According to r2SCAN+rVV10, Tl3SO4F (#215) has a crystallographic density Dx of 7.14 g/cm³, a signed distance to the hull of all other phases (positive above) of 43 meV/atom and an E_coh per atom of 3.96 eV per atom.
At the r2SCAN level, Ti2InN (R-3m) shows an ω_log (r2SCAN) of 25.4 meV, a clean-limit London penetration depth (r2SCAN) of 74 nm, a clean-limit coherence length (r2SCAN) of 60 nm, a superconducting gap variation over the Fermi surface (r2SCAN) of 100 % and a λep⟨(ħω)²⟩ with the r²SCAN functional of 633 meV².
At the r2SCAN+rVV10 level, AlGeSe (#166) shows a computed Kane energy parameter of the lowest vertical band-to-band transition of 1.59 eV and a computed blueshift of the optical absorption onset from the electronic band gap of 0.61 eV.
According to r2SCAN+rVV10, Ba2P7I (#11) has a magnetization M of 0.00 Bohr magnetons per atom.